We ran r²SCAN+rVV10//rev-vdW-DF2 on the reaction Ir(EtCp)(chd)* + H* → Ir(chd)* + EtCpH* on Ir(100) (EtCpH: 1-ethylcyclopentadiene, chd: 1,3-cyclohexadiene) (remark: the same calculation in rev-vdW-DF2 missed its lab check; an adsorbed state has a lower form, perhaps behind a barrier; only an estimate, as no saddle converged) and found that its activation barrier with respect to the separately adsorbed reactants is 0.02 eV.

We ran optB88-vdW//rev-vdW-DF2 on the reaction Ti(CH3)2Cp2* + H* → Ti(CH3)Cp2* + CH4* on Si-terminated C54-TiSi2(111) precovered with 13.2 H per nm² (slab area 1.82 × 10⁻¹⁴ cm² per cell) (remark: the same calculation in rev-vdW-DF2 missed its lab check on clean surfaces' barriers; the surface itself rearranges; the layer rearranges into a lower form than its reference; the layer has a lower arrangement that the search missed; the search may have missed a lower arrangement of the layer; may include a further rebuilding of the surface; only an estimate, as no saddle converged) and found that its activation barrier with respect to the separately adsorbed reactants is 1.19 eV.

We ran optB88-vdW//rev-vdW-DF2 on the reaction Ru(hfac)2(CO)2* + O* → Ru(CF3C(O)CC(CF3)O)(hfac)(CO)2* + OH* on Ru(0001) precovered with 5.0 O per nm² (1.59 nm² cell, hfac: hexafluoroacetylacetonate) (remark: the same calculation in rev-vdW-DF2 missed its lab check on clean surfaces' barriers) and found that its activation barrier with respect to the separately adsorbed reactants is 1.99 eV.

When the reaction MoCl5* + B* → MoCl4* + BCl* on Mo(321) precovered with 16.2 B per nm² (slab area 1.11 × 10⁻¹⁴ cm² per cell) is calculated with optB88-vdW//rev-vdW-DF2 (remark: the same calculation in rev-vdW-DF2 missed its lab check on clean surfaces' barriers; it may split as it lands; the search may have missed a lower arrangement of the layer), the activation barrier with respect to the separately adsorbed reactants is 0.67 eV.